Simulation summary

low-density amorphous InGaZnO₄ (5.53 g/cm³), Zn atom (bonded to 4 O; 2.81 Å from the defect) at interstitial H (charge -1; as a hydroxyl; nearest metals Zn at 2.5 Å, Ga at 2.6 Å, In at 2.7 Å, Zn at 2.8 Å and Ga at 3.0 Å) by HSE06 on r2SCAN geometries (remark: such values missed their lab check; a learned potential made the glass; the structure isn't a minimum in HSE06; metals trap two of the electrons, and in HSE06 such forms are almost never as stable as charge +1; includes a lasting rearrangement of the glass) -> ⁶⁷Zn quadrupolar coupling constant C_Q 27.3 MHz